Q: What does r2SCAN meta-GGA give for KMoO2(PO4) in Fddd?
A: The Pugh ratio (K/G) is 2.09, the speed of sound (longitudinal) is 4.67 km s⁻¹, the transverse elastic wave velocity v_t is 2.52 km s⁻¹, the Debye-averaged speed of sound is 2.82 km s⁻¹, the Debye temperature is 341 K and the amorphous limit of the lattice thermal conductivity is 0.89 W m⁻¹ K⁻¹.

Task: estimate the r2SCAN meta-GGA result for Ti2RuIr in P4/mmm, no. 123 (remark: metallic, and in good metals electrons carry most of the heat).
Answer: Pugh ratio (K/G) 2.47, speed of sound (longitudinal) 5.75 km s⁻¹, transverse elastic wave velocity v_t 2.95 km s⁻¹, Debye-averaged speed of sound 3.30 km s⁻¹, Debye temperature 402 K and amorphous limit of the lattice thermal conductivity 1.1 W m⁻¹ K⁻¹

Q: What does r2SCAN+U give for LuWO4 in P2/c, no. 13?
A: The Pugh ratio (K/G) is 2.35, the speed of sound (longitudinal) is 5.28 km s⁻¹, the transverse elastic wave velocity v_t is 2.75 km s⁻¹, the Debye-averaged speed of sound is 3.08 km s⁻¹, the Debye temperature is 403 K and the amorphous limit of the lattice thermal conductivity is 1.2 W m⁻¹ K⁻¹.

Task: estimate the r2SCAN meta-GGA result for Ta2RhCu in P4mm (remark: metallic, and in good metals electrons carry most of the heat).
Answer: Pugh ratio (K/G) 3.88, speed of sound (longitudinal) 4.61 km s⁻¹, transverse elastic wave velocity v_t 2.02 km s⁻¹, Debye-averaged speed of sound 2.28 km s⁻¹, Debye temperature 273 K and amorphous limit of the lattice thermal conductivity 0.78 W m⁻¹ K⁻¹

Task: estimate the r2SCAN meta-GGA result for PrOsPO in P4/nmm, no. 129 (remark: metallic, and in good metals electrons carry most of the heat).
Answer: Pugh ratio (K/G) 2.18, speed of sound (longitudinal) 4.66 km s⁻¹, transverse elastic wave velocity v_t 2.49 km s⁻¹, Debye-averaged speed of sound 2.78 km s⁻¹, Debye temperature 321 K and amorphous limit of the lattice thermal conductivity 0.81 W m⁻¹ K⁻¹

Q: What does r2SCAN meta-GGA give for TiTaCu2Si4 in P4mm, no. 99 (remark: metallic, and in good metals electrons carry most of the heat)?
A: The Pugh ratio (K/G) is 1.43, the speed of sound (longitudinal) is 6.65 km s⁻¹, the transverse elastic wave velocity v_t is 4.00 km s⁻¹, the Debye-averaged speed of sound is 4.42 km s⁻¹, the Debye temperature is 550 K and the amorphous limit of the lattice thermal conductivity is 1.4 W m⁻¹ K⁻¹.

Q: What does r2SCAN meta-GGA give for La2Mg4RhIr in Amm2, no. 38 (remark: metallic, and in good metals electrons carry most of the heat)?
A: The Pugh ratio (K/G) is 3.25, the speed of sound (longitudinal) is 3.79 km s⁻¹, the transverse elastic wave velocity v_t is 1.77 km s⁻¹, the Debye-averaged speed of sound is 2.00 km s⁻¹, the Debye temperature is 209 K and the amorphous limit of the lattice thermal conductivity is 0.51 W m⁻¹ K⁻¹.

Q: What does r2SCAN+rVV10 give for Ba2OS in Pmn21?
A: The Pugh ratio (K/G) is 2.22, the speed of sound (longitudinal) is 4.14 km s⁻¹, the transverse elastic wave velocity v_t is 2.20 km s⁻¹, the Debye-averaged speed of sound is 2.45 km s⁻¹, the Debye temperature is 244 K and the amorphous limit of the lattice thermal conductivity is 0.53 W m⁻¹ K⁻¹.

Task: estimate the r2SCAN meta-GGA result for CaPt3Ga2 in P6/mmm, no. 191 (remark: metallic, and in good metals electrons carry most of the heat).
Answer: Pugh ratio (K/G) 2.00, speed of sound (longitudinal) 4.57 km s⁻¹, transverse elastic wave velocity v_t 2.50 km s⁻¹, Debye-averaged speed of sound 2.79 km s⁻¹, Debye temperature 318 K and amorphous limit of the lattice thermal conductivity 0.78 W m⁻¹ K⁻¹

Task: estimate the r2SCAN meta-GGA result for Er5S7 in C2/m, no. 12 (remark: metallic, and in good metals electrons carry most of the heat).
Answer: Pugh ratio (K/G) 1.96, speed of sound (longitudinal) 4.69 km s⁻¹, transverse elastic wave velocity v_t 2.58 km s⁻¹, Debye-averaged speed of sound 2.88 km s⁻¹, Debye temperature 306 K and amorphous limit of the lattice thermal conductivity 0.70 W m⁻¹ K⁻¹

Task: estimate the r2SCAN meta-GGA result for Zr3NbIn2 in Cmmm, no. 65 (remark: metallic, and in good metals electrons carry most of the heat).
Answer: Pugh ratio (K/G) 2.86, speed of sound (longitudinal) 4.58 km s⁻¹, transverse elastic wave velocity v_t 2.24 km s⁻¹, Debye-averaged speed of sound 2.51 km s⁻¹, Debye temperature 269 K and amorphous limit of the lattice thermal conductivity 0.65 W m⁻¹ K⁻¹

Q: What does r2SCAN+U give for A-site-ordered perovskite ErCu3Fe4O12?
A: The Pugh ratio (K/G) is 2.09, the speed of sound (longitudinal) is 7.34 km s⁻¹, the transverse elastic wave velocity v_t is 3.97 km s⁻¹, the Debye-averaged speed of sound is 4.43 km s⁻¹, the Debye temperature is 614 K and the amorphous limit of the lattice thermal conductivity is 1.8 W m⁻¹ K⁻¹.

Q: What does r2SCAN meta-GGA give for Zr8In in I4/mmm, no. 139 (remark: metallic, and in good metals electrons carry most of the heat)?
A: The Pugh ratio (K/G) is 2.28, the speed of sound (longitudinal) is 4.68 km s⁻¹, the transverse elastic wave velocity v_t is 2.46 km s⁻¹, the Debye-averaged speed of sound is 2.75 km s⁻¹, the Debye temperature is 288 K and the amorphous limit of the lattice thermal conductivity is 0.66 W m⁻¹ K⁻¹.

Q: What does r2SCAN+rVV10 give for C14H14CdO8 in P-1, no. 2?
A: The Pugh ratio (K/G) is 2.55, the speed of sound (longitudinal) is 4.19 km s⁻¹, the transverse elastic wave velocity v_t is 2.13 km s⁻¹, the Debye-averaged speed of sound is 2.38 km s⁻¹, the Debye temperature is 339 K and the amorphous limit of the lattice thermal conductivity is 1.1 W m⁻¹ K⁻¹.

Q: What does r2SCAN+rVV10 give for InCl3 in C2/m?
A: The Pugh ratio (K/G) is 1.82, the speed of sound (longitudinal) is 2.92 km s⁻¹, the transverse elastic wave velocity v_t is 1.65 km s⁻¹, the Debye-averaged speed of sound is 1.83 km s⁻¹, the Debye temperature is 183 K and the amorphous limit of the lattice thermal conductivity is 0.39 W m⁻¹ K⁻¹.

Task: estimate the r2SCAN meta-GGA result for La2PdSi2 in C2/m, no. 12 (remark: metallic, and in good metals electrons carry most of the heat).
Answer: Pugh ratio (K/G) 2.12, speed of sound (longitudinal) 4.42 km s⁻¹, transverse elastic wave velocity v_t 2.38 km s⁻¹, Debye-averaged speed of sound 2.65 km s⁻¹, Debye temperature 274 K and amorphous limit of the lattice thermal conductivity 0.62 W m⁻¹ K⁻¹

Q: What does r2SCAN meta-GGA give for TbNi3Ga2 in P6/mmm (remark: metallic, and in good metals electrons carry most of the heat)?
A: The Pugh ratio (K/G) is 2.15, the speed of sound (longitudinal) is 5.03 km s⁻¹, the transverse elastic wave velocity v_t is 2.69 km s⁻¹, the Debye-averaged speed of sound is 3.01 km s⁻¹, the Debye temperature is 366 K and the amorphous limit of the lattice thermal conductivity is 0.97 W m⁻¹ K⁻¹.

Q: What does r2SCAN+rVV10 give for BaPtBi3 in Pmn21 (remark: metallic, and in good metals electrons carry most of the heat)?
A: The Pugh ratio (K/G) is 3.89, the speed of sound (longitudinal) is 2.73 km s⁻¹, the transverse elastic wave velocity v_t is 1.19 km s⁻¹, the Debye-averaged speed of sound is 1.35 km s⁻¹, the Debye temperature is 128 K and the amorphous limit of the lattice thermal conductivity is 0.29 W m⁻¹ K⁻¹.

Q: What does r2SCAN meta-GGA give for Sc4PdAgGa2 in R-3m, no. 166 (remark: metallic, and in good metals electrons carry most of the heat)?
A: The Pugh ratio (K/G) is 2.95, the speed of sound (longitudinal) is 4.86 km s⁻¹, the transverse elastic wave velocity v_t is 2.35 km s⁻¹, the Debye-averaged speed of sound is 2.64 km s⁻¹, the Debye temperature is 295 K and the amorphous limit of the lattice thermal conductivity is 0.75 W m⁻¹ K⁻¹.

Q: What does r2SCAN+U give for SrMn2(P2O7)2 in P-1, no. 2?
A: The Pugh ratio (K/G) is 1.78, the speed of sound (longitudinal) is 6.05 km s⁻¹, the transverse elastic wave velocity v_t is 3.43 km s⁻¹, the Debye-averaged speed of sound is 3.81 km s⁻¹, the Debye temperature is 492 K and the amorphous limit of the lattice thermal conductivity is 1.4 W m⁻¹ K⁻¹.

Q: What does r2SCAN+U give for ZnMnSiO5 in P-1, no. 2?
A: The Pugh ratio (K/G) is 2.13, the speed of sound (longitudinal) is 6.93 km s⁻¹, the transverse elastic wave velocity v_t is 3.73 km s⁻¹, the Debye-averaged speed of sound is 4.16 km s⁻¹, the Debye temperature is 569 K and the amorphous limit of the lattice thermal conductivity is 1.7 W m⁻¹ K⁻¹.

Task: estimate the r2SCAN meta-GGA result for CaY3Mg6 in P21/m, no. 11 (remark: metallic, and in good metals electrons carry most of the heat).
Answer: Pugh ratio (K/G) 1.68, speed of sound (longitudinal) 5.01 km s⁻¹, transverse elastic wave velocity v_t 2.88 km s⁻¹, Debye-averaged speed of sound 3.20 km s⁻¹, Debye temperature 317 K and amorphous limit of the lattice thermal conductivity 0.66 W m⁻¹ K⁻¹

Q: What does r2SCAN meta-GGA give for LaRhSbO in P4/nmm, no. 129 (remark: metallic, and in good metals electrons carry most of the heat)?
A: The Pugh ratio (K/G) is 2.16, the speed of sound (longitudinal) is 4.24 km s⁻¹, the transverse elastic wave velocity v_t is 2.27 km s⁻¹, the Debye-averaged speed of sound is 2.53 km s⁻¹, the Debye temperature is 277 K and the amorphous limit of the lattice thermal conductivity is 0.66 W m⁻¹ K⁻¹.

Task: estimate the r2SCAN meta-GGA result for Fe2AlSi in Fm-3m, no. 225 (remark: metallic, and in good metals electrons carry most of the heat).
Answer: Pugh ratio (K/G) 1.67, speed of sound (longitudinal) 8.17 km s⁻¹, transverse elastic wave velocity v_t 4.71 km s⁻¹, Debye-averaged speed of sound 5.23 km s⁻¹, Debye temperature 708 K and amorphous limit of the lattice thermal conductivity 2.0 W m⁻¹ K⁻¹

Q: What does r2SCAN+rVV10 give for In2HfS3 in P21/m, no. 11?
A: The Pugh ratio (K/G) is 1.83, the speed of sound (longitudinal) is 2.84 km s⁻¹, the transverse elastic wave velocity v_t is 1.59 km s⁻¹, the Debye-averaged speed of sound is 1.77 km s⁻¹, the Debye temperature is 183 K and the amorphous limit of the lattice thermal conductivity is 0.40 W m⁻¹ K⁻¹.

Task: estimate the r2SCAN meta-GGA result for AlMoSbO6 in P-31c, no. 163.
Answer: Pugh ratio (K/G) 2.10, speed of sound (longitudinal) 7.91 km s⁻¹, transverse elastic wave velocity v_t 4.27 km s⁻¹, Debye-averaged speed of sound 4.77 km s⁻¹, Debye temperature 647 K and amorphous limit of the lattice thermal conductivity 1.9 W m⁻¹ K⁻¹

Task: estimate the r2SCAN meta-GGA result for Sc2Zn3 in Cmcm, no. 63 (remark: metallic, and in good metals electrons carry most of the heat).
Answer: Pugh ratio (K/G) 1.60, speed of sound (longitudinal) 5.33 km s⁻¹, transverse elastic wave velocity v_t 3.11 km s⁻¹, Debye-averaged speed of sound 3.45 km s⁻¹, Debye temperature 393 K and amorphous limit of the lattice thermal conductivity 0.94 W m⁻¹ K⁻¹

Q: What does r2SCAN meta-GGA give for MgPd5 in C2/m, no. 12 (remark: metallic, and in good metals electrons carry most of the heat)?
A: The Pugh ratio (K/G) is 3.10, the speed of sound (longitudinal) is 4.69 km s⁻¹, the transverse elastic wave velocity v_t is 2.23 km s⁻¹, the Debye-averaged speed of sound is 2.51 km s⁻¹, the Debye temperature is 302 K and the amorphous limit of the lattice thermal conductivity is 0.83 W m⁻¹ K⁻¹.

Q: What does r2SCAN+rVV10 give for Ba2Ca2BiPO in I4mm, no. 107?
A: The Pugh ratio (K/G) is 1.54, the speed of sound (longitudinal) is 4.12 km s⁻¹, the transverse elastic wave velocity v_t is 2.43 km s⁻¹, the Debye-averaged speed of sound is 2.69 km s⁻¹, the Debye temperature is 263 K and the amorphous limit of the lattice thermal conductivity is 0.54 W m⁻¹ K⁻¹.

Task: estimate the r2SCAN meta-GGA result for SrFeAl4 in Pmma, no. 51 (remark: metallic, and in good metals electrons carry most of the heat).
Answer: Pugh ratio (K/G) 1.25, speed of sound (longitudinal) 5.75 km s⁻¹, transverse elastic wave velocity v_t 3.58 km s⁻¹, Debye-averaged speed of sound 3.94 km s⁻¹, Debye temperature 437 K and amorphous limit of the lattice thermal conductivity 1.0 W m⁻¹ K⁻¹

Task: estimate the r2SCAN meta-GGA result for MgFeRuP2 in I-4m2, no. 119 (remark: metallic, and in good metals electrons carry most of the heat).
Answer: Pugh ratio (K/G) 2.07, speed of sound (longitudinal) 6.41 km s⁻¹, transverse elastic wave velocity v_t 3.47 km s⁻¹, Debye-averaged speed of sound 3.88 km s⁻¹, Debye temperature 480 K and amorphous limit of the lattice thermal conductivity 1.3 W m⁻¹ K⁻¹

Task: estimate the r2SCAN meta-GGA result for BaPdAuIn in R3m, no. 160 (remark: metallic, and in good metals electrons carry most of the heat).
Answer: Pugh ratio (K/G) 2.51, speed of sound (longitudinal) 3.09 km s⁻¹, transverse elastic wave velocity v_t 1.58 km s⁻¹, Debye-averaged speed of sound 1.77 km s⁻¹, Debye temperature 176 K and amorphous limit of the lattice thermal conductivity 0.39 W m⁻¹ K⁻¹